Formula; System; Functional; Remark; ΔE_elec(separated reactants → TS4, H transfer) [kJ mol⁻¹]; Electronic energy ΔE of the fourth reaction intermediate (adduct) referenced to infinitely separated reactants [kJ mol⁻¹]; Electronic energy of TS5 (Si–O bond cleavage) relative to the separated reactants [kJ mol⁻¹]; Electronic energy change from the isolated reactants to the product complex [kJ mol⁻¹]
the aqueous cleavage of the Si-O bond of SiF3-OSi(NH2)3 (a cluster model of silicon oxynitride) by H3PO4; 3 further explicit waters, etchant at 1 mol/L, associative path; ωB97M-V/SMD//B3LYP-D4; this method missed its lab check; -92.1; -99.7; -88.3; -111.2